First-principles data

LiAl(IO3)4 (P-1) / r2SCAN+rVV10 shifted to the HSE06 gap / index of refraction at 39° to the a-axis for a wavelength of 589 nm 1.98 / principal index of refraction at λ = 589 nm with vibration direction 39° from c 2.07 / principal refractive index at 589 nm (5° from b) 2.18
C₁₉H₁₆BrP (P2₁) / r2SCAN+rVV10 shifted to the HSE06 gap / index of refraction at 42° to the a-axis for a wavelength of 589 nm 1.86 / principal index of refraction at λ = 589 nm with vibration direction 31° from c 2.06 / n_b(589 nm) 2.08
C20H17N3 (P21) / r2SCAN+rVV10 shifted to the HSE06 gap / n_b(589 nm) 1.64 / index of refraction at 27° to the a-axis for a wavelength of 589 nm 2.25 / principal index of refraction at λ = 589 nm with vibration direction 29° from c 2.91
Li2UMoO6 (P1) / r2SCAN+U shifted to the HSE06 gap / index of refraction at 50° to the a-axis for a wavelength of 589 nm 2.85 / principal index of refraction at λ = 589 nm with vibration direction 18° from c 3.09 / principal refractive index at 589 nm (20° from b) 3.53
Sc₂UCa₃P₆ (C2/m) / r2SCAN shifted to the HSE06 gap with spin–orbit coupling / principal index of refraction at λ = 589 nm with vibration direction 30° from c 3.89 / n_b(589 nm) 4.14 / index of refraction at 11° to the a-axis for a wavelength of 589 nm 4.33
UCa₂SrS₆ (R3) / r2SCAN+rVV10 shifted to the HSE06 gap / ordinary refractive index at 589 nm 2.53 / n (E ∥ c, λ = 589 nm) 2.56
Rh₂CoRb₂S₄ (Fmmm) / r2SCAN shifted to the HSE06 gap / refractive index n_a at 589 nm 2.86 / n_b(589 nm) 2.30 / n (E ∥ c, λ = 589 nm) 2.57
Sn₂Cd₂AsP₃ (C2) / r2SCAN+rVV10 shifted to the HSE06 gap / refractive index along c* at a wavelength of 589 nm 3.84 / n_b(589 nm) 3.86 / refractive index n_a at 589 nm 3.91
NpLa₂Rb₃Te₆ (C2/m) / r2SCAN+rVV10 shifted to the HSE06 gap / refractive index along c* at a wavelength of 589 nm 2.42 / n_b(589 nm) 2.66 / refractive index n_a at 589 nm 2.78
C₁₂H₁₉Cl₃O₃Si₂ (P1̄) / r2SCAN+rVV10 shifted to the HSE06 gap / principal refractive index at 589 nm (39° from b) 1.60 / index of refraction at 24° to the a-axis for a wavelength of 589 nm 1.77 / principal index of refraction at λ = 589 nm with vibration direction 41° from c 1.79
Cs₂Ge₃Br₈ (C2/m) / r2SCAN+rVV10 shifted to the HSE06 gap / index of refraction at 4° to the a-axis for a wavelength of 589 nm 2.12 / n_b(589 nm) 2.14 / RI at 589 nm (close to the ab-plane normal) 2.18
β-TeI (C2/m) / r2SCAN shifted to the HSE06 gap with spin–orbit coupling / principal index of refraction at λ = 589 nm with vibration direction 4° from c 3.87 / n_b(589 nm) 4.53 / refractive index n for 589 nm light polarised nearly normal to the b–c plane 5.33